Calculated properties

Pt3IrSb4 in P-3m1, (11-20)-oriented surface by r²SCAN => work function 4.77 eV
Cu3Au-type Pt3Mg, (221)-oriented surface by r2SCAN+rVV10 => work function 4.72 eV
Y2SbO2 in I4/mmm, (102)-oriented surface by r²SCAN => work function 3.79 eV
V10Mg11O21 in P-3m1, (0001)-oriented surface by r²SCAN => work function 5.20 eV
Sc6K2Te9 in P-31m, (2-1-12)-oriented surface by r2SCAN+rVV10 => work function 3.64 eV
PtPd2Sr2 in Immm, (011)-oriented surface by r²SCAN => work function 2.67 eV
KLa3Ga4 in Pmmn, (001) surface by r2SCAN+rVV10 => work function 2.32 eV
NiFeSi2 in P21, (100)-oriented surface by r²SCAN => work function 4.72 eV
VNi2Be in P63/mmc, (11-22) surface, no spin by PBEsol => work function 4.66 eV
Al2GaRh in P63/mmc, (10-10)-oriented surface by r²SCAN => work function 4.26 eV
NiTaAs in Pnma, (111)-oriented surface, spin-restricted by r²SCAN => work function 4.44 eV
CoSb2 in P21212, (110)-oriented surface, spin-restricted by r²SCAN => work function 4.43 eV
SnGaNi in Cmce, (311)-oriented surface, spin-restricted by r²SCAN => work function 4.45 eV
Tc4Ti2Sc in R-3m, (10-10)-oriented surface by r²SCAN => work function 3.82 eV
Al2CuLi6 in R-3m, (10-11)-oriented surface by r²SCAN => work function 3.32 eV
CaCu5-type Ni5La, (30-31)-oriented surface by r²SCAN => work function 3.73 eV [measured: Ni5La (phase not stated): work function = 3.47 eV (1200 to 1450 K, thermionic, at maximum emission current, thermionic emission)]